DFT results

rev-vdW-DF2 predicts that Ni(CH3CH(CH3)NCHCHNC(CH3)CH3)(iPr-dad) adsorbed on Ni(111) (iPr-dad: 1,4-diisopropyl-1,4-diazabutadiene) (remark: close to its periodic image, so may depend on the cell's size) has a net atoms-in-molecules (AIM) charge of the adsorbate of -0.92 e.

HSE06 on r2SCAN geometries gives F-43m AlAs containing 6.8×10²⁰ cm⁻³ of Ge_Al defects (3.12% of Al sites) (regularly spaced neutral dopants, constrained to the pristine r2SCAN cell, no SO coupling) (remark: not checked against measurements) a valence-band shift ΔEv relative to the undoped crystal, aligned at the host cores of -0.016 eV, a spectral weight PKm(k) of the valence band edge state of 100 %, a proportion of the VBM wavefunction residing on Ge of 0.7 %, a valence band edge spin splitting (minority minus majority) of 0.014 eV, a doping-induced conduction band edge shift (aligned at the host cores) of -0.023 eV and a band-unfolding weight of the CBM state of 99 %.

ωB97X-D3(BJ) predicts that the product complex of the gas-phase ligand exchange W(CH3)3F3 + Al(CH3)3 → W(CH3)4F2 + Al(CH3)2F (singlet) has an Al–F distance (bond formed in the reaction) of 1.81 Å and a Mayer bond index of the Al-F bond that the reaction creates of 0.62.

r2SCAN predicts that diffusion of the pair of substitutional Si and a vacancy on Al sites along the Σ3 (112)[1-10] symmetric tilt grain boundary in CsCl-type IrAl (remark: not checked against measurements) has a barrier height for diffusive migration along [11̄0] of 2.14 eV, a barrier height for diffusive migration along [111̄] of 2.81 eV, a migration barrier along the easiest direction, referenced to bulk of -0.49 eV and a migration barrier in the easiest direction minus the bulk's, plus the segregation energy of -0.42 eV.

PBEsol + non-self-consistent spin-orbit coupling on rescaled r2SCAN geometries gives a freestanding 0.76-nm-diameter nanowire oriented along the [21̄1̄0] direction of trigonal Pd₂Al₃ [P3̄m1, #164] (12-atom Al₇Pd₅ repeat unit) (remark: partly reconstructed from the ideal cut) a density of states at the Fermi level of 0.452 states/(eV atom).

r2SCAN ΔSCF on r2SCAN+rVV10 geometries gives an I atom (bonded to C, and to Zr of the surface) of intact adsorbed EtI on hydroxylated monoclinic ZrO₂(1̄11) surface (4.5 bridging OH/nm²) (adsorption density 0.75 nm⁻²) (remark: not checked against measurements) a core-level I 3d5/2 binding-energy shift (relative to I bonded to C in gaseous EtI) of -0.63 eV, an initial-state part of the I 3d5/2 shift (relative to I bonded to C in gaseous EtI) of 0.69 eV and a final-state (screening) part of the I 3d5/2 shift (relative to I bonded to C in gaseous EtI) of -1.32 eV.

r2SCAN+rVV10 gives a single V atom adsorbed on clean AlN(101̄0) (remark: this method missed its lab check on metal adatoms) an adsorption energy relative to the free atom (negative = bound) of -3.210 eV.

r2SCAN gives an O atom (bonded to 3 In and 1 Ga; 2.68 Å from the defect) at interstitial H (charge -1; as H on metal; nearest metals In at 1.8 Å, In at 1.8 Å, Ga at 3.0 Å, Ga at 3.1 Å and In at 3.3 Å) in amorphous In-Ga oxide (In:Ga = 2:1) (remark: not checked against measurements; a learned potential made the glass; usually not the lowest form at this charge; without the cell's charged background, about 0.2 eV higher per unit of positive charge; with the core hole its sign may differ) a ΔEB(O 1s, initial state) with respect to the pristine-film O average of 0.37 eV and an initial-state O 1s core-level binding energy shift relative to the same atom in the defect-free structure of -0.23 eV.